According to ωB97X-D3(BJ), the gas-phase ligand-exchange TS for GeH4 + AlCl3 → GeH3Cl + AlHCl2 (singlet PES) has a magnitude of ν_imag of 253 cm⁻¹, a Ge–Al bond length (additional bond between the reactants) of 3.00 angstrom, a Mayer bond order of the additional Ge–Al bond between the two reactants of 0.18 and a sum of Hirshfeld atomic charges Σq over the fragment from reactant 1 of 0.15 e.
At the ωB97X-D3(BJ) level, the transition state of the gas-phase reaction HfCpCl3 + Si(NH2)4 → Hf(NH2)Cl3 + Si(NH2)3(cyclo[CHCHCHCHCH]) (singlet path, step 2 of 2; second reactant: a molecular model of an amino group; surface modeled: silicon nitride) (remark: another of the model's groups binds in the highest saddle, which may lie too low) shows a magnitude of ν_imag of 32 cm⁻¹, a Hf–N bond length (additional bond between the reactants) of 2.35 angstrom, a Mayer bond order of the additional Hf–N bond between the two reactants of 0.46 and a sum of Hirshfeld atomic charges Σq over the fragment from reactant 1 of -0.11 e.
According to ωB97X-D3(BJ), the transition state for the insertion reaction MoO2Cl2 + SiF2 → MoO2(SiClF2)Cl in the gas phase (singlet PES) has a magnitude of ν_imag of 37 cm⁻¹ and a sum of Hirshfeld atomic charges Σq over the fragment from reactant 1 of -0.05 e.
At the ωB97X-D3(BJ) level, the activated complex through which NH3 oxidatively adds to Ru(C6H6) in the gas phase to yield RuH(C6H6)(NH2) (singlet PES) shows a magnitude of ν_imag of 1199 cm⁻¹ and a sum of Hirshfeld atomic charges Σq over the fragment from reactant 1 of 0.08 e.
According to ωB97X-D3(BJ), the activated complex in the gas-phase reaction between MoOCl4 and HOSiH2OSiH2OH yielding MoO(OSiH2OSiH2OH)Cl3 and HCl (singlet path; path: proton relay through the neighboring OH; second reactant: a molecular model of a pair of neighbouring silanols; surface modeled: silica) has a magnitude of ν_imag of 290 cm⁻¹ and a sum of Hirshfeld atomic charges Σq over the fragment from reactant 1 of -0.15 e.
At the ωB97X-D3(BJ) level, the transition state of the gas-phase reaction Ru(dmpd)2 + Si(OH)4 → Ru(OSi(OH)3)(dmpd) + Hdmpd (singlet path; second reactant: a molecular model of a silanol, in a model with no Si-H; surface modeled: silica; Hdmpd: 2,4-dimethyl-1,3-pentadiene, dmpd: 2,4-dimethylpentadienyl) shows a magnitude of ν_imag of 1366 cm⁻¹ and a sum of Hirshfeld atomic charges Σq over the fragment from reactant 1 of 0.16 e.
According to ωB97X-D3(BJ), the activated complex in the gas-phase reaction between SiCl3(CH2CH2CH3) and Si(OH)(OSiH3)3 yielding SiCl2(OH)(CH2CH2CH3) and SiCl(OSiH3)3 (singlet path; second reactant: a molecular model of a lone silanol; surface modeled: silica) has a magnitude of ν_imag of 30 cm⁻¹ and a sum of Hirshfeld atomic charges Σq over the fragment from reactant 1 of 0.05 e.
At the ωB97X-D3(BJ) level, the transition state of the gas-phase protolysis Ru(CH3)Cp(CO)2 + CH3OH → Ru(CH3O)Cp(CO)2 + CH4 (singlet PES) shows a magnitude of ν_imag of 1022 cm⁻¹, a Ru–H bond length (additional bond between the reactants) of 1.89 angstrom, a Mayer bond order of the additional Ru–H bond between the two reactants of 0.18 and a sum of Hirshfeld atomic charges Σq over the fragment from reactant 1 of 0.20 e.
At the ωB97X-D3(BJ) level, the transition state of the gas-phase ligand exchange Ir(acac)(CO)2 + Al(CH3)2Cl → IrCl(CO)2 + Al(acac)(CH3)2 (singlet path, step 2 of 2; acac: acetylacetonate) shows a magnitude of ν_imag of 56 cm⁻¹ and a sum of Hirshfeld atomic charges Σq over the fragment from reactant 1 of 0.14 e.
At the ωB97X-D3(BJ) level, the transition state of the gas-phase abstraction Mo(PhEt)2 + OH → Mo(cyclo[C(CHCH3)CHCHCHCHCH])(PhEt) + H2O (doublet path; PhEt: ethylbenzene) shows a magnitude of ν_imag of 861 cm⁻¹, a sum of Hirshfeld atomic charges Σq over the fragment from reactant 1 of 0.38 e and a summed atomic spin populations Σρ_spin of the reactant 1 fragment of 1.00.
At the ωB97X-V level, the TS structure for the gas-phase reaction between MoCl5 and SiH3NHSiH3 forming Mo(N(SiH3)2)Cl4 with loss of HCl (doublet path; second reactant: a molecular model of an imide bridge; surface modeled: silicon nitride) shows a magnitude of ν_imag of 887 cm⁻¹, a sum of Hirshfeld atomic charges Σq over the fragment from reactant 1 of 0.03 e and a summed atomic spin populations Σρ_spin of the reactant 1 fragment of 1.00.
According to ωB97X-D3(BJ), the transition state of the gas-phase oxidative addition IrCp + H2 → IrH2Cp (reaction path with spin multiplicity 3) has a magnitude of ν_imag of 74 cm⁻¹, a sum of Hirshfeld atomic charges Σq over the fragment from reactant 1 of 0.02 e and a summed atomic spin populations Σρ_spin of the reactant 1 fragment of 1.96.
According to ωB97X-D3(BJ), the transition state of the gas-phase reaction HfCpCl3 + cyclo[OSiH2OSiH2OSiH2OSiH2] → Hf(OSiH2OSiH2OSiH2OSiH2Cl)CpCl2 (singlet path; second reactant: a molecular model of a siloxane ring of four Si; surface modeled: silica) has a magnitude of ν_imag of 23 cm⁻¹ and a sum of Hirshfeld atomic charges Σq over the fragment from reactant 1 of 0.18 e.
At the ωB97X-D3(BJ) level, the transition state of the gas-phase oxidative addition WCp2 + NH3 → WH(NH2)Cp2 (singlet PES) shows a magnitude of ν_imag of 1439 cm⁻¹ and a sum of Hirshfeld atomic charges Σq over the fragment from reactant 1 of 0.07 e.
At the ωB97X-D3(BJ) level, the transition state of the gas-phase reaction CH3C(O)OH + Si(NH2)(OSiH3)3 → NH3 + Si(OSiH3)3(OC(O)(CH3)) (singlet path; second reactant: a molecular model of an amino group on oxide; surface modeled: silicon oxynitride) shows a magnitude of ν_imag of 147 cm⁻¹ and a sum of Hirshfeld atomic charges Σq over the fragment from reactant 1 of -0.13 e.
At the ωB97X-V level, TS(MoOCl4 + CH3OH → Mo(CH3O)(OH)Cl4, gas-phase addition) (singlet PES) shows a magnitude of ν_imag of 1254 cm⁻¹ and a sum of Hirshfeld atomic charges Σq over the fragment from reactant 1 of -0.07 e.